Computed values

At the r²SCAN level, an a-Y2Zr2O7/Si3Ge gate stack (remark: a learned potential made the glass; this method failed its lab check) shows a gate dielectric density of 5.109 g/cm^3 and a high-frequency dielectric constant of the insulator of 4.062.

According to r²SCAN, an a-SrTiO3/GaN gate stack (remark: a learned potential made the glass) has a gate dielectric density of 3.831 g/cm^3 and a high-frequency dielectric constant of the insulator of 3.481.